Crystal, Symmetry, Method, Heat of formation [eV per atom]
In₂Ga₂AlN₅, #44, PET-OMAD-S+D3(BJ) (machine-learned potential), -0.6